* otherwise H-covered 2×1 surface of diamond(001), reaction SiH2(g) → SiH2* (addition to dangling bonds; the Si atom bridges the two sites) at the two atoms of one dimer (bare C and bare C), 1.01 nm² cell: r2SCAN+rVV10 (remark: not checked against measurements; a structure isn't fully relaxed) reaction energy (from the separated reactants to the product) -4.20 eV
* SiC (4H polytype, (0001) surface, each top Si singly H-terminated), etch step (*C)3Si• + CCl4(g) → (*C)3SiCl + CCl3(g) (the dangling bond taking Cl from CCl4), 0.98 nm² cell: HSE06-D3(BJ)//r2SCAN+rVV10 with a CCSD(T) cluster correction (remark: not checked against measurements; on the hexagonally stacked one of this polytype's two terraces) reaction energy (from the separated reactants to the separated products) -2.06 eV, reaction energy (from the separated reactants to the adsorbed products, before desorption) -2.41 eV, desorption energy of the gaseous product 0.35 eV
* C–H bond cleavage in EtCpH* to give (EtCp)* and H* over Ir(100), EtCpH: 1-ethylcyclopentadiene: r2SCAN+rVV10//rev-vdW-DF2 (remark: not checked against measurements) reaction energy (each species adsorbed separately) -0.84 eV
* Ge(110):H (1 H per top Ge), etch step H(g) → H (on the site's own Ge), with the surface's Ge-Ge parted (the first reaction of H• near the Ge-Ge chain bond of (*Ge)(*GeH)2GeH), 1.36 nm² cell: RPBE//r2SCAN+rVV10 (remark: not checked against measurements) reaction energy (from the separated reactants to the product) -1.08 eV
* amorphous Si30B8O72 (borosilicate glass, 4 B : 15 Si), reaction B-O + HCl → B-Cl + H-O of one molecule with one B-O bond, lowest found in a search over such bonds: r2SCAN on r2SCAN+rVV10 geometries (remark: the same calculation in r2SCAN+rVV10 missed its lab check on reaction energies; the glass is a bond-switching model) reaction energy (from the free gas and the empty glass, negative if favourable) -0.20 eV
* dissociation of adsorbed CH3CO into adsorbed CH3C and O on Rh(100): rev-vdW-DF2 (remark: not checked against measurements) reaction energy (each species adsorbed separately) -0.05 eV
* reaction Hf(CH3O)(MeCp)2(CH3)* + H* → Hf(CH3O)(MeCp)2* + CH4* on Si-terminated HfSi(210) (axes b < c < a): rev-vdW-DF2 (remark: this method puts whole depositions too far uphill) reaction energy (each species adsorbed separately) -0.84 eV
* bare W(110), reaction SiCl4 → SiCl3* + Cl* (dissociative adsorption), 1.13 nm² cell: rev-vdW-DF2//r2SCAN+rVV10 (remark: not checked against measurements; other bonds change too) reaction energy (from the separated reactants to the product) -3.36 eV
* the reaction ZrF4* + AlH3* → AlH3F* + ZrF3* on Al-terminated D023-ZrAl3(110): optB88-vdW//rev-vdW-DF2 (remark: this method puts whole depositions too far uphill) reaction energy (each species adsorbed separately) 0.96 eV
* α-cristobalite SiO2(101) with 4.9 single silanols per nm², reaction O-Zr(NEtMe)3* + NH2 → O-Zr(NEtMe)2(NMeCHMe)* + NH3 (hydrogen abstraction by a radical; following O-H* + Zr(NEtMe)4 → O-Zr(NEtMe)3* + HNEtMe; the grafted Zr is bonded to one O and one OH of the surface), 1.63 nm² cell: rev-vdW-DF2//r2SCAN+rVV10 (remark: not checked against measurements) reaction energy (from the separated reactants to the separated products) -0.90 eV, reaction energy (from the separated reactants to the separated products, at the best site found) -1.11 eV, reaction energy (from the separated reactants to the adsorbed products, before desorption) -1.10 eV, desorption energy of the gaseous product 0.20 eV
* formation of cyclo[CCCHCH2CHCCHCH]* and H* from cyclo[CCCH2CHCCHCH2CH]* on the Pt(111) facet: optB88-vdW//rev-vdW-DF2 (remark: not checked against measurements) reaction energy (each species adsorbed separately) 0.21 eV
* vitreous LaAlO3, reaction La-O + CH3OH → La-OCH3 + H-O of one molecule with one La-O bond, lowest found in a search over such bonds: rev-vdW-DF2 on r2SCAN+rVV10 geometries (remark: the same calculation in r2SCAN+rVV10 missed its lab check on reaction energies; a learned potential made the glass; the search is unsure in glasses with a metal; the attacked bond doesn't fully break) reaction energy (from the free gas and the empty glass, negative if favourable) -1.01 eV
* breakdown of RuH(PF3) already adsorbed on Al/Ru-terminated RuAl(110) into RuH* and PF3*: rev-vdW-DF2 (remark: this method puts whole depositions too far uphill; a ligand is bound by another atom than usual) reaction energy (each species adsorbed separately) 0.09 eV
* transfer of one oxygen atom from HCOOH* to the surface, leaving CHOH*, on Mo(110) initially covered with 2.3 EtCp groups/nm², 1.75 nm² cell: rev-vdW-DF2 (remark: not checked against measurements) reaction energy (each species adsorbed separately) -1.15 eV
* surface reaction SiH3Cl_ad → SiH2Cl_ad + H_ad on Si-terminated NbSi2(10-12) in the presence of 5.2 coadsorbed I per nm², 1.53 nm² cell: rev-vdW-DF2 (remark: not checked against measurements) reaction energy (each species adsorbed separately) -0.41 eV
* reaction Rh(Cp)* → Rh(cyclo[CCHCHCHCH])* + H* on Al/Rh-terminated RhAl(110) precovered with 4.9 AlCl per nm², 1.01 nm² cell: optB88-vdW//rev-vdW-DF2 (remark: this method puts whole depositions too far uphill; an adsorbed state may be short-lived) reaction energy (each species adsorbed separately) 1.02 eV